Simulation summary

InSc3STe5 (Cm) | r2SCAN+rVV10 | ⟨d$_{NN}$⟩ (Sc site, 6-fold coordination) 2.884 Å
NbMoSe5 (P21/m), on the lattice of NbCrSe5 | r2SCAN+rVV10 | calculated band gap E$_{g}$ 0.00 eV
Xe (Im$\bar{3}$m), at p = 0.5 GPa | rVV10 | strong-absorption onset (α = 10 μm⁻¹) 6.658 eV | R(589 nm) 7.288 % | refractive index n (λ = 589 nm) 1.740 | k (589 nm) 0.000 | refractive index n (λ = 193 nm) 2.251 | k (193 nm) 0.126 [measured: Xe (solid, Fm-3m) at ambient pressure: refractive index 1.485 (at 589 nm, 80 K)]
AuPS$_{2}$ (Pm) | r2SCAN+D3(BJ) | incompressibility 32 GPa
YPd2Zn (Pmma) | SevenNet-0 (machine-learned potential) | atomic volume 19.1 Å^3/atom
Rh$_{3}$Cu$_{2}$Ag$_{2}$ (I4/mmm) | r2SCAN+D3(BJ)-ATM (remark: doubtful: it includes the strain energy of another functional's geometry) | E − E(Cmcm ordering) -19.16 meV per atom
Pb2NbIrO6 (Fm-3m) | PBEsol | Poisson's ratio (Voigt–Reuss–Hill average) 0.410 | longitudinal wave speed c$_{L}$ in a polycrystal 4.955 km/s | shear sound speed (polycrystalline) 1.934 km/s | elastic Debye temperature θ$_{D}$ 279.9 K
Al$_{3}$O (P6$_{3}$22) | PBEsol | atomic volume 13.5 Å^3/atom